DFT results

Hf2S (dihafnium sulfide) (space group P-3m1), (01-11)-oriented surface
functional: r2SCAN
vacuum work function: 3.62 eV

SrPr3Ni4(001) surface (space group P21/m), spin-restricted
functional: r2SCAN
vacuum work function: 2.29 eV

Hf2Ge3Te(010) surface (space group Cmcm)
functional: r2SCAN+rVV10
vacuum work function: 4.72 eV

FeSi (iron monosilicide) (space group Pm-3m), (110)-oriented surface, spin-restricted
functional: PBE
vacuum work function: 4.92 eV

PdPtSi(210) surface (space group Pnma)
functional: r2SCAN
vacuum work function: 5.18 eV

LaBi2(110) surface (space group I4/mmm)
functional: r2SCAN+rVV10
vacuum work function: 3.87 eV

CsRh2Ge2(001) surface (space group I4/mmm)
functional: r2SCAN
vacuum work function: 1.04 eV

IrPtGe(101) surface (space group Pnma)
functional: r2SCAN
vacuum work function: 4.93 eV

SrAl2(011) surface (space group Imma)
functional: PBE
vacuum work function: 2.75 eV

CaFeIrSi2(001) surface (space group I-4m2), spin-restricted
functional: r2SCAN
vacuum work function: 1.92 eV

LiSrPd(11-20) surface (space group P63/mmc)
functional: r2SCAN
vacuum work function: 2.54 eV

CaNiSi(101) surface (space group Pnma), spin-restricted
functional: r2SCAN
vacuum work function: 2.36 eV